When zircon VLuO4 is calculated with HSE06+BSE (remark: doubtful), the binding energy of the lowest direct exciton is 1.039 eV and the refractive index at 589 nm with excitons is 2.197.
We ran DFT (LDA) on CaMgZn (I4mm) (on the lattice of CaMgCu) and found that its density of states within about 0.2 eV of the Fermi level is 0.523 states/eV per atom and its mean Fermi velocity is 5.862 10⁵ m/s.
We ran DFT-r2SCAN on Ga4HgSb4Te (R3m) (-1% uniaxial strain along [11-20]) and found that its energy relative to the unstrained cell is 0.714 meV/atom and its uniaxial stress, positive in tension is -0.771 GPa.
When ordered ZnSn0.5Si0.5As2 (I-42m) is calculated with DFT-HSE06, the calculated band gap is 0.74 eV.
We ran DFT-r2SCAN on LuHOSe (P21/m) and found that its calculated smallest direct gap is 3.241 eV.
When NbHfLaO6 (P-31c) is calculated with DFT-PBEsol, the bulk modulus is 140 GPa.
When C15 Co2Zr (Fd-3m) (+1.6% uniaxial strain along [001]) is calculated with TM, the calculated band gap is 0.00 eV.
When Ag2CuZr (I4/mmm) is calculated with SevenNet-l3i5 (machine-learned potential), the elastic constant C44 is 48.04 GPa, the Poisson's ratio (Hill average) is 0.390, the longitudinal speed of sound in a polycrystal is 4.185 km/s, the transverse speed of sound in a polycrystal is 1.777 km/s and the elastic Debye temperature is 229.6 K.
We ran DFT-HSE06 on InNi2PdSb (P3m1) (at 2.5 GPa) and found that its volume is 16.0 Å³ per atom.
When Zn3AgSc3Si2 (P-62m) is calculated with DFT-r2SCAN, the resistivity at 300 K is 24.0 μΩ cm.
We ran DFT-HSE06 on W5TaTi2 (C2/m) and found that its density of states within about 0.2 eV of the Fermi level is 0.782 states/eV per atom.
We ran r2SCAN0 on orthorhombic SiSe2 (at 1 GPa) and found that its calculated smallest direct gap is 3.746 eV.